Computed values

According to r²SCAN, Ge on Al's site next to Zr on Al's site in wurtzite AlN [P63mc] (in its lowest form at each charge) (remark: not checked against measurements) has a P_min (q = 0), lowest principal value of the elastic dipole tensor P_ij (P > 0 for expansion) of 12.1 eV, a P_2 (q = 0), elastic dipole tensor eigenvalue with P_1 ≤ P_2 ≤ P_3 (positive for expansion) of 20.2 eV and a highest principal component of the elastic dipole tensor, P_max (charge state 0, positive for expansion of the host) of 27.5 eV.
At the rev-vdW-DF2//r2SCAN+rVV10 level, the reaction Ga* + PMe3(g) → Ga(PMe3)* at the added Ga atom (originally bonded to 6 F) on (01-12) surface of GaF3 with one extra GaF3 unit (2.01 nm² surface cell) (remark: not checked against measurements; a state may be metastable) shows a ΔE_uptake of the ligand of -2.08 eV.
According to B2GP-PLYP-D3(BJ)//ωB97X-D3(BJ), the gas-phase dissociative ionization e⁻ + Sn(MeCp)2 → Sn(MeCp) + MeCp⁺ + 2 e⁻ (remark: not checked against measurements; a ground state's spin is unsure) has a 0 K thermochemical limit for the reaction of 10.75 eV.
At the collision-limit rate theory on CCSD(T)//ωB97X-D3(BJ) level, the gas-phase ligand exchange TaH2F3 + BH3 → TaH3F2 + BH2F (remark: not checked against measurements; no saddle was found, and the real rate may be far lower; the pair may be trapped as a complex) shows an upper limit to log₁₀ k at 100 °C (high-pressure limit, k in cm³ molecule⁻¹ s⁻¹) of -10.9, an upper limit to log₁₀ k at 200 °C (high-pressure limit, k in cm³ molecule⁻¹ s⁻¹) of -10.4, an upper limit to log₁₀ k at 300 °C (high-pressure limit, k in cm³ molecule⁻¹ s⁻¹) of -10.0 and an upper limit to log₁₀ k at 400 °C (high-pressure limit, k in cm³ molecule⁻¹ s⁻¹) of -9.8.